According to PBE+D3(BJ), SbTaC2 (space group P63mc) has an energy of formation of 0.68 eV per atom.
According to optB86b-vdW, a 2D form of indium monotelluride (InTe) (remark: doubtful: it includes the strain energy of another functional's geometry) has an energy of formation of -0.21 eV per atom.
In experiments on CdGeAs2 (I-42d), the formation enthalpy is -64.8 kJ/mol. At the SCAN level, chalcopyrite cadmium germanium arsenide shows an energy of formation of -0.12 eV per atom.
At the SevenNet-0 (machine-learned potential) level, Li4TeSeO6 (space group P1) (1 + 1 superlattice) shows an energy of formation of -1.59 eV per atom.